RPBE run on Zr4Al3 (P6/mmm), rearranged configuration of N initially on the Zr site, starting from the Zr site at Wyckoff position 2e (remark: not checked against measurements; a host atom left its site as it relaxed; it's magnetic in only some functionals) finished: formation energy relative to that of N's most stable site (extreme Zr-rich limit, where a native defect costs no energy) = 2.03 eV, formation energy relative to that of N's most stable site (extreme Al-rich limit, where a native defect costs no energy) = 0.84 eV, formation energy relative to that of N's most stable site (chemical potentials midway between their two extremes) = 1.43 eV
r2SCAN on HSE06 geometries run on monoclinic ZrO2 (P21/c), N on O's site next to Nb on Zr's site, charge +1, spin 1/2, on the O site with 3 Zr at a mean 2.09 Å, about C1 symmetry, nucleus: O with 3 Zr at 2.03 to 2.18 Å, 2.81 Å from the atom with the most spin (remark: this charge is never the stable one; in a test radical the isotropic part was over 25% off the all-electron value) finished: isotropic ¹⁷O hyperfine coupling a = -10.7 MHz, axial ¹⁷O hyperfine coupling b (A∥ = a + 2b) = -5.57 MHz
DD-PBE0 on HSE06 geometries run on baddeleyite-type HfO2, Zr-Lu pair (Zr_{Hf}–Lu_{Hf}), charge +1, spin 1, about C1 symmetry, nucleus: Zr with 7 O at 2.07 to 2.18 Å, part of the defect, 3.69 Å from the atom with the most spin (remark: the isotropic part is numerically unsure by about 3 MHz; the isotropic part lacks core polarization) finished: isotropic ⁹¹Zr hyperfine coupling a = 5.70 MHz
binary-encounter-Bethe (BEB) theory on G0W0 levels//ωB97X-D3(BJ) run on gaseous LaH(vinyl)2, name: hydridodivinyllanthanum (remark: not checked against measurements) finished: total electron-impact ionization cross section at 10 eV = 0.880 Å², total electron-impact ionization cross section at 12 eV = 2.70 Å², total electron-impact ionization cross section at 15 eV = 5.29 Å², total electron-impact ionization cross section at 20 eV = 9.20 Å², total electron-impact ionization cross section at 30 eV = 14.2 Å², total electron-impact ionization cross section at 50 eV = 17.8 Å²
r2SCAN+rVV10 run on α-cristobalite SiO2(101) in reconstructed form, with surface NH2, after adsorption of 3.7 HCl per nm², 1.63 nm² supercell (remark: the surface is metastable, as it has a lower form) finished: mean Bader charge before the modification (surface N bonded to 2 H of the added atoms) = -1.61 e, mean Bader charge after the modification (surface N bonded to 2 H of the added atoms) = -1.12 e
DFT-HSE06 run on wurtzite GaN (P63mc), H-Sc pair (H_{i}–Sc_{Ga}), ground-state configuration in each charge state (remark: not checked against measurements) finished: relaxation volume (charge +1, Fermi level at the valence band top) = 8.6 Å³, relaxation volume (charge +1, Fermi level at the conduction band bottom) = 14.7 Å³, slope of the formation energy with tensile biaxial strain in the (001) plane (charge +1, Fermi level at the valence band top) = -202 meV/%, slope of the formation energy with tensile strain under uniaxial stress along [100] (charge +1, Fermi level at the valence band top, minimum over orientations) = -87 meV/%, slope of the formation energy with tensile strain under uniaxial stress along [100] (charge +1, Fermi level at the valence band top, maximum over orientations) = -60 meV/%
DFT-HSE06 run on wurtzite AlN, Zr-Be pair (Zr_{Al}–Be_{Al}), charge +1, spin 1/2, about C1 symmetry, nucleus: Be with 3 N at 1.68 to 1.72 Å, part of the defect, 2.61 Å from the atom with the most spin finished: net p spin on the atom (in its PAW sphere) = -0.002 electrons
r2SCAN+rVV10 on rescaled PBEsol geometries run on Co (Fm-3m), crystal surface cut parallel to the (7 -1 1) plane, vicinal to (100), no surface reconstruction (remark: not checked against measurements) finished: surface energy = 3.0 J/m2
DD-r2SCAN run on α-quartz GeO2, Al-for-Ge substitution (Al_{Ge}), N↑ − N↓ equivalent to 2 μB at q = +1 and 1 μB at q = 0, higher-lying local minimum at q = +1 (remark: such barriers missed their lab check, and real ones can be far lower) finished: Marcus capture barrier (hole capture at charge 0) = 0.01 eV
HSE06 on r2SCAN geometries run on amorphous InZnO_x (In/Zn = 1/2), Zn atom (bonded to 3 O and 1 H; to 5 O without the defect; 1.73 Å from the defect) at an O vacancy holding one H (charge -1; as H on metal; the missing O was bonded to 4 Zn; nearest metals Zn at 1.7 Å, Zn at 1.7 Å, Zn at 1.9 Å, Zn at 2.3 Å and Zn at 3.2 Å) (remark: such values missed their lab check; a learned potential made the glass; it may ionize in a larger cell; metals trap two of the electrons, and in HSE06 such forms are almost never as stable as charge +1; the sign means little, as η is near 1) finished: quadrupole coupling C_Q of ⁶⁷Zn = -16.7 MHz
rev-vdW-DF2 run on reaction Co(acac)2* → Co(CH3C(O)CHC(CH2)O)(acac)* + H* on Co/Si-terminated CoSi(100) precovered with 6.4 Cl per nm², 1.56 nm² cell, acac: acetylacetonate (remark: this method missed its lab check on clean surfaces' barriers) finished: activation barrier from the adsorbed reactant = 1.53 eV
DFT-r2SCAN run on h-BN (P63/mmc), Be on B's site next to interstitial H, at the measured lattice, charge 0, atom: N with 1 H at 1.03 Å, 2 B at 1.48 Å and 1 Be at 1.65 Å, 1.0 Å from the defect finished: Bader charge of N (ground state) = -2.02 e, change in the Bader charge of N (from the perfect crystal) = 0.20 e
DFT-r2SCAN run on indium dangling bond with two P neighbours and one O neighbour plus an added Cl atom, near a HfO2/InP(001) (In-terminated) interface, in InP, 1.0 Å from the lower cation-terminated InP(001)/HfO2 interface (no. 2) (remark: one site in one model; the site was built around H, so may be tight; a lower structure may be missing; the passivant also bonds to other atoms; not checked against measurements) finished: binding energy (positive if bound) relative to a free Cl atom (Fermi level at the VBM of InP) = 2.51 eV, binding energy (positive if bound) relative to a free Cl atom (Fermi level at mid-gap of InP) = 2.70 eV, binding energy (positive if bound) relative to a free Cl atom (Fermi level at the CBM of InP) = 3.20 eV
r2SCAN+rVV10 run on WZ Zn0.67Mg0.33O(0001) between N-terminated MoN(0001) plates with no voltage across them, thickness 8 cation layers, zigzag-chain ordering of the minority cation, MoN in the NiAs structure strained to the film's in-plane lattice, single domain, abrupt interfaces (remark: not checked against measurements; an electrode reconstructed; carriers spilled into the film in r2SCAN+rVV10, so barriers and fields reflect a pinned band edge, not the interface) finished: out-of-plane polarization in the film's middle as a share of the bulk's = 97 %
rev-vdW-DF2 run on amorphous InGaZnO4 surface with 6.9 OH groups per nm², band of the symmetric Si-Cl stretch of Cl bonded to Si (the 2nd highest in wavenumber of 3 such; one mode per cell) at the reacting site after the step O-H* + Si2Cl6 → O-Si(SiCl3)Cl2* + HCl (SiCl3 = trichlorosilyl), 1.2 nm² surface cell (remark: one small patch, and a learned potential made the glass; the product may have lower forms) finished: mean length of the stretching bonds = 2.069 Å
ωB97M-V/SMD//B3LYP-D4 run on first intermediate in the aqueous cleavage of the Si-N bond of Si(NH2)2-NH in the ring Si(NH2)2NH(SiH2NH)3 (a cluster model of silicon nitride) by water (helped by H3PO4), 3 further explicit waters, etchant at 1 mol/L, associative path; at this point: adduct finished: Si-N Wiberg bond order (bond to the leaving group) = 0.64, intrinsic atomic orbital charge on the central Si = 1.71 e, intrinsic atomic orbital charge on the leaving N = -1.15 e, Si-O Wiberg bond order (new bond) = 0.47
binary-encounter-Bethe (BEB) theory on G0W0 levels//ωB97X-D3(BJ) run on gaseous GaMe(SMe), name: (methanethiolato)(methyl)gallium (remark: not checked against measurements) finished: electron-impact ionization rate coefficient (Maxwellian electrons, kT = 2 eV) = 8.3e-16 m³/s, electron-impact ionization rate coefficient (Maxwellian electrons, kT = 3 eV) = 5e-15 m³/s, electron-impact ionization rate coefficient (Maxwellian electrons, kT = 5 eV) = 2.6e-14 m³/s, electron-impact ionization rate coefficient (Maxwellian electrons, kT = 10 eV) = 1.2e-13 m³/s
DFT-HSE06 run on (V_N + 2F) defect near the interface of Si3N4 on the polar surfaces of GaN, interface 1 (Si3N4 on Ga-polar GaN(0001)), 1.4 Å into the GaN (remark: one site in one model; the defect moves or rebonds away from this site) finished: net spin moment (charge state +1) = 0.00 μB
rev-vdW-DF2 run on pristine Si(001)(2×1), band of the Ge-H stretch of GeH2 bonded to Ge (one mode per cell) at the reacting site after the step Ge2H6(g) → Ge2H5* + H* (at the two atoms of one dimer (bare Ge and bare Ge)), 2.4 nm² surface cell (remark: the product may have lower forms) finished: mean length of the stretching bonds = 1.549 Å
DFT-HSE06 run on beta-Si3N4 (P63/m), Hf-C pair (Hf_{Si}–C_{Si}), charge -3, spin 1/2, about C1 symmetry, nucleus: Si with 4 N at 1.77 to 1.91 Å and 1 C at 1.93 Å, 1.93 Å from the atom with the most spin finished: net spin on the atom (in its Voronoi cell) = 0.012 electrons, net s spin on the atom (in its PAW sphere) = -0.002 electrons, net p spin on the atom (in its PAW sphere) = -0.004 electrons, net d spin on the atom (in its PAW sphere) = 0.006 electrons
HSE06 + one-dimensional multiphonon theory run on 4H-SiC (P63mc), O-N pair (O_{C}–N_{C}), at two h-type C lattice sites, spin moment 0 μB in the +3 charge state and 1 μB in the +2 charge state (remark: the pair isn't bound at some charges; the repulsion is overstated; such values missed their lab check badly, and real capture can be far faster) finished: direct multiphonon capture cross-section at 300 K (hole capture at charge +2) = 9.2e-22 cm², direct multiphonon capture cross-section at 150 K (hole capture at charge +2) = 2.2e-23 cm², direct multiphonon capture cross-section at 450 K (hole capture at charge +2) = 7.1e-21 cm², direct multiphonon capture coefficient at 300 K (hole capture at charge +2) = 8.4e-15 cm³/s, activation energy of the capture cross-section near 300 K (hole capture at charge +2) = 0.13 eV
HSE06 on r2SCAN geometries run on amorphous InZnO_x (In/Zn = 5/1), O atom (bonded to 4 In; 3.14 Å from the defect) at an O vacancy with one H 2.3 Å away (charge -1; as H on metal; the missing O was bonded to 1 In and 2 Zn; the metals nearest to the vacant site are Zn at 1.5 Å, Zn at 1.6 Å, In at 1.8 Å, In at 3.0 Å and In at 3.7 Å) (remark: such values missed their lab check; a learned potential made the glass; it may ionize in a larger cell; metals trap two of the electrons, and in HSE06 such forms are almost never as stable as charge +1) finished: quadrupole coupling C_Q of ¹⁷O = 2.18 MHz
LAK on r2SCAN geometries run on amorphous In-Ga-Zn oxide (In:Ga:Zn = 1:3:6), O atom (bonded to 2 In and 2 Zn; 2.54 Å from the defect) at an O vacancy holding two H (charge +2; as one H on metal and a hydroxyl; the missing O was bonded to 3 In and 1 Zn; nearest metals In at 2.2 Å, In at 2.4 Å, Zn at 2.5 Å, In at 3.1 Å and In at 3.2 Å) (remark: such values missed their lab check; a learned potential made the glass) finished: quadrupole coupling C_Q of ¹⁷O = -2.36 MHz
DFT-r2SCAN run on amorphous phase of In-Ga-Zn-O with 2:3:1 cation stoichiometry, Ga atom (neighbours O at 1.78, 1.85, 1.89 and 1.89 Å; nearest metal In at 3.09 Å; 2.41 Å from the defect) at an O vacancy (charge +1; the missing O was bonded to 1 In and 2 Ga; nearest metals In at 1.4 Å, Ga at 2.0 Å, Ga at 2.4 Å, In at 3.3 Å and Zn at 3.5 Å) (remark: not checked against measurements; a learned potential made the glass; this method's Ga and In couplings were 30 to 70% too small in two measured radicals; the isotropic part lacks core polarization; this form is never the stable one in HSE06) finished: isotropic ⁶⁹Ga hyperfine coupling = -12.8 MHz, principal ⁶⁹Ga hyperfine value (smallest in size) = -12.4 MHz, principal ⁶⁹Ga hyperfine value (middle in size) = -12.5 MHz, principal ⁶⁹Ga hyperfine value (largest in size) = -13.6 MHz